With PW6B95-D3(BJ)//ωB97X-D3(BJ), we obtain for Ru(CH2CHCHCH2)(CO)2 + N2O → RuO(CH2CHCHCH2)(CO)2 + N2 (O transfer, gas phase) (remark: the same calculation in ωB97M-V missed its lab check on activation energies; a far lower saddle may exist) a singlet TS enthalpy relative to isolated reactants (T = 298 K) of 124.5 kJ/mol. With PBE0-D3(BJ)//ωB97X-D3(BJ), we obtain for the gas-phase protolysis Cu(P(CH3)3)Cp + CH3OH → Cu(P(CH3)3)(CH3O) + CpH (remark: the same calculation in ωB97M-V missed its lab check on activation energies; the saddle lies below the separated products) a singlet TS enthalpy relative to isolated reactants (T = 298 K) of 47.5 kJ/mol. Calculations on the gas-phase formation of Ni(CH2CHCH2)Br and CH3CHCH2 from Ni(CH2CHCH2)2 and HBr by protonolysis with ωB97M-V//ωB97X-D3(BJ) (remark: this method missed its lab check on activation energies) yield a singlet TS enthalpy relative to isolated reactants (T = 298 K) of 25.8 kJ/mol. Calculations on the gas-phase formation of B(NH2)3 and HBr from BBr(NH2)2 and NH3 by protonolysis with CCSD(T)//ωB97X-D3(BJ) (remark: the same calculation in ωB97M-V missed its lab check on activation energies; its basis overbinds saddles with such heavy atoms, so the barrier is probably too low) yield a singlet TS enthalpy relative to isolated reactants (T = 298 K) of 24.0 kJ/mol. With ωB97M-V//ωB97X-D3(BJ), we obtain for the gas-phase addition W((CH3)3CN)2(N(CH3)2)2 + H2O → W((CH3)3CNH)((CH3)3CN)(N(CH3)2)2(OH) (remark: not checked against measurements) a singlet TS enthalpy relative to isolated reactants (T = 298 K) of 29.7 kJ/mol. With PBE0-D3(BJ)//ωB97X-D3(BJ), we obtain for the reaction of SnCl4 with Si2Cl6 to form Sn(SiCl3)Cl3 and SiCl4 in the gas phase (remark: not checked against measurements) a singlet TS enthalpy relative to isolated reactants (T = 298 K) of 246.6 kJ/mol. With r²SCAN-D4//ωB97X-D3(BJ), we obtain for the gas-phase ligand exchange SiH2I2 + Al(N(CH3)2)3 → SiH2IN(CH3)2 + Al(N(CH3)2)2I (remark: not checked against measurements) a singlet TS enthalpy relative to isolated reactants (T = 298 K) of 1.1 kJ/mol. Calculations on the homogeneous gas reaction GeCl4 + SiHCl → GeCl3SiHCl2 (bond insertion) with r²SCAN-D4//ωB97X-D3(BJ) (remark: the same calculation in ωB97M-V missed its lab check on activation energies) yield a singlet TS enthalpy relative to isolated reactants (T = 298 K) of -15.0 kJ/mol.